Computed values

| compound | symmetry | system | method | remark | result |
|---|---|---|---|---|---|
| trisilylamine adsorbed on bare β-Si3N4(0001) | - | coverage 0.67 per nm², reacted: split into Si3NH6 (on N and Si) and 3 × H (on Si), 3 Si-H bonds opened | ωB97M-V//r2SCAN+rVV10 | not checked against measurements; the surface is metastable, as it has a lower form; other products may be lower | reactive adsorption energy from the gas (negative if exothermic) -8.51 eV |
| TiSi2O6 in non-crystalline form | - | reaction Ti-O + NH3 → Ti-NH2 + H-O of one molecule with one Ti-O bond, one site chosen for a low-lying TS, d(Ti–O) = 1.82 Å, ∠Ti–O–Ti = 131°, 4 O on the attacked Ti, 2 Ti on the leaving O | r2SCAN+rVV10 | barely checked against measurements; a learned potential made the glass; other bonds change too; probably about 0.2 eV too low, to judge by coupled cluster on molecules; the search is unsure in glasses with a metal; a higher saddle may lie on the way | transition-state energy (relative to the free gas and the empty glass) 0.04 eV; activation barrier (from the molecule's lowest state beside the bond) 1.03 eV |
| otherwise hydrogen-covered silicon (111) face | - | band of the antisymmetric deformation of BH3 bonded to Si (the higher in wavenumber of 2 such; one mode per cell) at the reacting site after the step B2H6(g) → BH3* + BH3(g) (at two neighbouring top atoms (bare Si and bare Si)), cell covering 1.2 square nanometres | r2SCAN+rVV10 | the product may have lower forms | harmonic wavenumber 1115 cm-1; harmonic wavenumber with D in place of H 812 cm-1 |
| amorphous In-Ga-Zn oxide (In:Ga:Zn = 1:4:1) | - | Zn atom (bonded to 4 O; 3.86 Å from the defect) at an O vacancy (charge +2; the missing O was bonded to 1 In, 1 Ga and 1 Zn; nearest metals Ga at 2.4 Å, Zn at 2.6 Å, In at 2.6 Å, Ga at 2.8 Å and Ga at 2.9 Å) | LAK on r2SCAN geometries | such values missed their lab check; a learned potential made the glass | quadrupole coupling C_Q of ⁶⁷Zn 43.2 MHz |
| amorphous In-Ga oxide (In:Ga = 1:1) | - | O atom (of a hydroxyl; neighbours Ga at 1.92 Å (which has 4 O), Ga at 1.98 Å (4 O); H at 0.977 Å; 0.98 Å from the defect) at interstitial H (charge +1; as a hydroxyl; nearest metals Ga at 2.4 Å, Ga at 2.5 Å, Ga at 2.5 Å, Ga at 2.6 Å and In at 3.2 Å) | HSE06 on r2SCAN geometries | such values missed their lab check; a learned potential made the glass | quadrupole coupling C_Q of ¹⁷O 6.29 MHz; field-gradient asymmetry η 0.71 |
| bare Si0.5Ge0.5(100)-p(2×2) with asymmetric dimers | - | one impact of a neutral 35 eV Ar atom, incident along the normal, aimed at a point 0.1 Å from the highest Si atom, on a line that passes 0.10 Å from Si 0.9 Å below the top and 1.97 Å from Ge 3.1 Å below the top, slab at 0 K | r2SCAN molecular dynamics | the slab is thin for this impact; one trajectory, not a mean | kinetic energy of the atoms that stay (at the run's end, after 321 fs) 5.36 eV; gain in potential energy (at the run's end, after 321 fs) 19.45 eV; energy carried off by the damping that stands for the surrounding solid (at the run's end, after 321 fs) 8.29 eV |
| Ge(100)-p(2×2) (clean, buckled dimers) | - | C atom (bonded to 3 H and N; one of 2 alike) of intact adsorbed HNMe2, surface coverage 0.78 nm⁻² | r2SCAN on r2SCAN+rVV10 geometries | - | Bader charge of C (ground state) 0.24 e; Bader charge of C (with the core hole, counting its charge) -0.79 e; adsorbate's gain of Bader electrons with the core hole (which overstates the charge transfer) 0.21 |
| monoclinic HfO2 | - | Nb–N complex (Nb_Hf–N_O), charge +1, spin 1/2, on the O site with 3 Hf at a mean 2.08 Å, about C1 symmetry, nucleus: O with 3 Hf at 2.02 to 2.16 Å, 2.8 Å from the atom with the most spin | HSE06 | this charge is never the stable one | net p spin on the atom (in its PAW sphere) 0.024 electrons |
| rutile GeO2 | - | Tc on the Ge site, net magnetization 2 μB (q = +1), 3 μB (q = 0) | HSE06 | - | transition level above valence band (+1/0) 1.29 eV; transition level below conduction band (+1/0) 2.48 eV |
| (100) AlN surface | F-43m | topmost N atom on the N-terminated side of a relaxed 19.7 Å thick (1×1) slab, other side Al-terminated, cleaved between planes 1.09 Å apart | r2SCAN | may depend on the slab's thickness | outward displacement from the bulk site -0.15 Å; lateral displacement from the bulk site 0.21 Å; Bader charge -1.27 e; shortest N-Al distance 1.814 Å; atomic magnetic moment 0.97 μB |
| monoclinic ZrO2 | P21/c | Pt on Zr's site, charge -1, spin 1/2, about C1 symmetry, nucleus: O with 1 Pt at 2.15 Å and 3 Zr at 2.16 to 2.39 Å, 2.15 Å from the atom with the most spin | HSE06 | this charge is never the stable one | isotropic ¹⁷O hyperfine coupling a -10.4 MHz; axial ¹⁷O hyperfine coupling b (A∥ = a + 2b) -2.14 MHz; quadrupole coupling eQVzz/h of ¹⁷O -4.12 MHz; field-gradient asymmetry η 0.14; net spin on the atom (in its Voronoi cell) 0.010 electrons; net s spin on the atom (in its PAW sphere) 0.001 electrons |
| reaction Co(acac)2* → Co(CH3C(O)CHC(CH2)O)(acac)* + H* on Al/Co-terminated CoAl(110) | - | acac: acetylacetonate | RPBE//rev-vdW-DF2 | the program warned about an electronic state | energy of the transition state relative to the gas-phase reactant 0.85 eV |
| an O vacancy with added N near the interface of amorphous HfO2 on amorphous InGaZn4O7 | - | 1.0 Å into the amorphous HfO2 from interface 1 | r2SCAN | one site in one model; one charge is only metastable; includes a wider rearrangement of the stack; the same calculation in HSE06 missed its lab check | transition level above valence band of amorphous InGaZn4O7 (+5/+4) 1.48 eV |
| Si3H8* → SiH3SiH2* + SiH3* on the (111) face of NiSi, Ni/Si-terminated, with 1.3 iPr-amd nm⁻² preadsorbed | - | 1.54 nm² cell, iPr-amd: N,N'-diisopropylacetamidinate | rev-vdW-DF2 | this method missed its lab check on clean surfaces' barriers; an adsorbed state may be short-lived; only a state on top of the layer, and a chemisorbed one may have been missed; it may split as it lands; the layer rearranges into a higher form than its reference, and a lower one may exist | activation barrier from the adsorbed reactant 0.51 eV |
| out-diffusion of N toward the Al-terminated γ-TiAl(110) surface | - | indices of the four-atom cell, 1.5 N atoms/nm², from its most stable site up to 2.15 Å deep to that on the surface | BEEF-vdW + harmonic transition-state theory on rescaled rev-vdW-DF2 geometries and vibrations | not checked against measurements | log10 of the rate constant in s⁻¹ (200 °C) -6.1; log10 of the rate constant in s⁻¹ (300 °C) -2.8; log10 of the rate constant in s⁻¹ (400 °C) -0.4 |
| alpha-cristobalite SiO2 (101) surface carrying 4.9 × 10¹⁴ single silanols/cm² | - | band of the Si-O stretch of OH bonded to Si (mixed with the motion of the slab's own bonds; one mode per cell) at the reacting site before the step O-HfCl3* + H2S → O-HfCl2(SH)* + HCl (earlier: HfCl4 binds at O-H and loses Cl as HCl), cell covering 1.6 square nanometres | PBEsol | - | mean length of the stretching bonds 1.628 Å |
| Cl-for-O substitution in amorphous In-Ga oxide with 3 In to every 1 Ga | - | average over sites | DD-PBE0 | a learned potential made the glass; not checked against measurements; the sites that gave a value needn't be typical; some of the neutral vacancies are shallow in r2SCAN, and may ionise in a larger cell | Fermi level, counted upwards from the conduction band minimum, at which the ion takes two electrons and parts into a neutral O vacancy and a distant ion (charge +1) 0.61 eV |
| bulk fcc Cu without defects | - | tensile test along the (22-1) normal at 0 K with fixed in-plane lattice parameters and no shear, slip prevented by using the smallest cell, tension taken as positive | PBEsol | - | normal stress (at 0% strain) 0.1 GPa; normal stress (at 3% strain) 7.0 GPa; normal stress (at 6% strain) 12.4 GPa; normal stress (at 9% strain) 16.7 GPa; normal stress (at 12% strain) 19.9 GPa; normal stress (at 15% strain) 21.9 GPa |
| amorphous ternary oxide containing indium and gallium in a mole ratio of 1 to 2 | - | O atom (bonded to 3 Ga; to 4 Ga without the defect; 3.40 Å from the defect) at interstitial H (charge -1; as H on metal; nearest metals In at 1.7 Å, In at 2.3 Å, Ga at 3.0 Å, In at 3.1 Å and Ga at 3.1 Å) | r2SCAN | not checked against measurements; a learned potential made the glass; usually not the lowest form at this charge; without the cell's charged background, about 0.2 eV higher per unit of positive charge; with the core hole its sign may differ | initial-state O 1s binding-energy shift (relative to its element's mean in the defect-free film) 0.99 eV; initial-state O 1s binding-energy shift (relative to the same atom without the defect) -0.11 eV |
| amorphous In-Zn oxide (In:Zn = 1:1) | - | In atom (bonded to 5 O; 3.75 Å from the defect) at an O vacancy holding one H (charge +1; as H on metal; the missing O was bonded to 1 In and 3 Zn; nearest metals In at 1.8 Å, Zn at 2.1 Å, Zn at 2.3 Å, Zn at 3.1 Å and Zn at 3.3 Å) | HSE06 on r2SCAN geometries | such values missed their lab check, which had only other elements; a learned potential made the glass; includes a lasting rearrangement of the glass | quadrupole coupling C_Q of ¹¹⁵In -90 MHz |
| amorphous In-Ga-Zn oxide (In:Ga:Zn = 2:3:1) | - | O atom (bonded to 1 In and 2 Ga; 2.95 Å from the defect) at an O vacancy with one H 3.9 Å away (charge -1; as H on metal; the missing O was bonded to 1 In, 2 Ga and 1 Zn; the metals nearest to the vacant site are Zn at 1.5 Å, Ga at 1.8 Å, Ga at 2.1 Å, Zn at 2.6 Å and In at 3.6 Å) | r2SCAN | not checked against measurements; a learned potential made the glass; metals trap two of the electrons, and in HSE06 such forms are almost never as stable as charge +1; without the cell's charged background, about 0.2 eV higher per unit of positive charge; with the core hole its sign may differ | initial-state O 1s binding-energy shift (relative to its element's mean in the defect-free film) -0.06 eV; initial-state O 1s binding-energy shift (relative to the same atom without the defect) -0.02 eV |
| gaseous TeEtF | - | name: ethylfluorotellurium | binary-encounter-Bethe (BEB) theory on G0W0 levels//ωB97X-D3(BJ) | not checked against measurements | electron energy at the peak of the ionization cross section 71 eV |
| single Rh impurity in organosilicate low-k glass (SiCOH) with one methyl group for each three Si | - | q = 0, mean over supercells | r2SCAN | the glass is a bond-switching model | Bader charge of Rh (at the start of migration) -0.25 e; net spin moment (at the start of migration) 1 μB; distance from Rh to its nearest atom (at the start of migration) 2.00 Å; strain energy of the glass (at the start of migration) 4.04 eV |
| reaction Ru(cymene)(chd)* → Ru(cyclo[C(CH(CH3)2)CHCHC(CH2)CHCH])(chd)* + H* on Ru(0001) precovered with 7.5 O per nm² | - | 1.59 nm² cell, chd: 1,3-cyclohexadiene, cymene: p-cymene | r2SCAN+rVV10//rev-vdW-DF2 | the same calculation in rev-vdW-DF2 missed its lab check on clean surfaces' barriers; any barrier to entering the layer is left out | energy of the transition state relative to the gas-phase reactant -0.95 eV |
| Re | P6_3/mmc | under [2-1-10] uniaxial tensile stress | PBEsol | in r2SCAN the structure is unstable, or nearly so, even before it's strained | true tensile stress (at 1% tensile strain) 4.73 GPa; true tensile stress (at 2.5% tensile strain) 10.9 GPa; true tensile stress (at 5% tensile strain) 16.8 GPa; true tensile stress (at 7.5% tensile strain) 20.0 GPa; true tensile stress (at 8.8% tensile strain) 21.5 GPa; true tensile stress (at 9.4% tensile strain) 21.9 GPa |
| ordered Hf0.5Zr0.5O2 | Pc | Ag on the Hf site, polar orthorhombic phase, Hf and Zr in alternate (001) planes, charge -2, spin 1/2, about C1 symmetry, nucleus: Zr with 7 O at 2.05 to 2.24 Å, 3.44 Å from the atom with the most spin | r2SCAN on HSE06 geometries | hardly checked against measurements for such a metal; the isotropic part lacks core polarization; in a test radical the isotropic part was over 25% off the all-electron value | axial ⁹¹Zr hyperfine coupling b (A∥ = a + 2b) -0.29 MHz |
| 4H-SiC(1-100) with an overlayer of SiO2 | - | interstitial H (charge -1; 1.7 Å into the 4H-SiC from the interface; nearest its centre are H at 0.0 Å, C at 1.1 Å and Si at 2.0 Å) in a stack | PBEsol on HSE06 geometries | atoms' shifts narrowly missed their lab check; one small model of the interface | initial-state C 1s binding-energy shift caused by the defect (one atom 3.4 Å from the defect's centre) -0.41 eV; initial-state O 1s binding-energy shift caused by the defect (one atom 3.5 Å from the defect's centre, the lower in value of 2 sorts there) -3.74 eV; initial-state O 1s binding-energy shift caused by the defect (one atom 3.5 Å from the defect's centre, the higher in value of 2 sorts there) -0.55 eV; initial-state C 1s binding-energy shift caused by the defect (one atom 3.5 Å from the defect's centre) -0.78 eV |
| amorphous ZrF4 (a-ZrF4) | - | reaction Zr(NMe2)3* + F* + HNMe2(g) → Zr(NMe2)4* + HF(g) at a top Zr atom (originally bonded to 6 F), simulation cell with a 1.39 nm² cross-section parallel to the surface | r2SCAN+rVV10 | not checked against measurements; a state may be metastable; one site of one small amorphous model | reaction energy of the ligand's uptake 2.29 eV |
| amorphous ternary oxide containing indium and zinc in a mole ratio of 1 to 5 | - | O atom (bonded to 1 In and 3 Zn; 2.97 Å from the defect) at an O vacancy holding two H (charge +2; as one H on metal and a hydroxyl; the missing O was bonded to 4 Zn; nearest metals Zn at 1.7 Å, Zn at 2.0 Å, Zn at 2.2 Å, Zn at 2.6 Å and In at 3.1 Å) | HSE06 on r2SCAN geometries | such values missed their lab check; a learned potential made the glass; includes a lasting rearrangement of the glass | quadrupole coupling C_Q of ¹⁷O -1.75 MHz |
| Ba-doped m-ZrO2 (P21/c), 6.25 cat% Ba, with 3.12% compensating O vacancies | - | on a (001) polar-phase template at -2% epitaxial strain, in its own energetically favored orientation, one Zr30Ba2O62 quasirandom configuration | r2SCAN+rVV10 | - | mean in-plane stress (positive if tensile) -8.0 GPa |
| near-interface hydrogen interstitial in a-HfO2/ML-WS2 | - | site 0.4 Å deep in the WS2 monolayer from interface 1, bound to 1 O (charge +1) or to 1 Hf (charge -1) | HSE06+D3(BJ) | one site in one model; its depth differs with its charge | net spin moment (charge state -1) 0.00 μB; length of the H atom's shortest bond, to Hf (charge state -1) 1.910 Å; intrinsic atomic orbital (IAO) charge of the H atom (charge state -1) -0.37 e |
| adsorbed H atom on δ-phase Ni2Si(100) (setting b < a < c) with Ni termination and a precoverage of 11.5 Si per nm² | - | 1.05 nm² of surface per periodic cell | r2SCAN+rVV10//rev-vdW-DF2 | the same calculation in rev-vdW-DF2 missed its lab check on clean surfaces; the surface itself rearranges; the layer rearranges into a higher form than its reference, and a lower one may exist | formation energy (against H2(g)) -0.60 eV; change in adsorption energy from the clean surface (positive if weaker) -0.26 eV |